{"formula": "baddeleyite-type HfO2", "case": "Al–S defect pair (Al_Hf–S_O), charge 0, spin 1/2, on the O site with 3 Hf at a mean 2.08 Å, about C1 symmetry, nucleus: O with 1 Al at 2.09 Å, 2 Hf at 2.10 to 2.11 Å and 1 S at 2.28 Å, 2.28 Å from the atom with the most spin", "xc": "DD-PBE0 on HSE06 geometries", "remark": "this charge is never the stable one", "¹⁷O Fermi contact term [MHz]": -72.8, "axial component of the ¹⁷O hyperfine tensor, (A∥ − A_iso)/2 [MHz]": -56.1, "quadrupolar coupling constant χ of oxygen-17 [MHz]": -4.45, "∫(ρ↑ − ρ↓) dV over the atom's Voronoi cell [electrons]": 0.338}
{"formula": "monoclinic ZrO2", "sg": "P21/c", "case": "F–Nb defect pair (F_O–Nb_Zr), charge 0, spin 1, on the O site with 3 Zr at a mean 2.09 Å, about C1 symmetry, nucleus: O with 2 Zr at 2.04 to 2.07 Å and 1 Nb at 2.13 Å, 2.13 Å from the atom with the most spin", "xc": "r2SCAN on HSE06 geometries", "remark": "in a test radical the isotropic part was over 25% off the all-electron value", "¹⁷O Fermi contact term [MHz]": -0.83, "axial component of the ¹⁷O hyperfine tensor, (A∥ − A_iso)/2 [MHz]": -0.87}
{"formula": "alpha-Al2O3", "sg": "R-3c", "case": "C–Zn defect pair (C_Al–Zn_Al), charge +2, spin 1, about C1 symmetry, nucleus: O with 4 Al at 1.86 to 2.03 Å, 2.54 Å from the atom with the most spin", "xc": "HSE06", "¹⁷O Fermi contact term [MHz]": -6.06, "axial component of the ¹⁷O hyperfine tensor, (A∥ − A_iso)/2 [MHz]": -7.10, "quadrupolar coupling constant χ of oxygen-17 [MHz]": 1.15, "nuclear quadrupole coupling asymmetry η": 0.77, "∫(ρ↑ − ρ↓) dV over the atom's Voronoi cell [electrons]": 0.078, "s-orbital spin population in the atom's PAW sphere [electrons]": 0.002}